With DFT-HSE06, we obtain for Ba3In2O6 in I4/mmm, tetragonal (-2.4% biaxial strain in the (001) plane, other dimensions held) a calculated minimum direct band gap of 3.122 eV and a median optical transition energy E_med of 9.790 eV.